First-principles data

We ran r²SCAN+rVV10 on a surface Ir atom (bonded to 9 Ir, and to I of the adsorbate; level with the adsorbate-free surface's top heavy atom; one of 3 alike) beside reacted HI (split into I (on Ir) and H (on Ir)) on clean Ir(111) (θ = 0.98 nm⁻²) (remark: other products may be lower) and found that its d_min(Ir–Ir) is 2.65 Å, its length of the longest iridium–iridium bond is 2.82 Å and its substrate–adsorbate bond distance d(Ir–I) is 2.70 Å.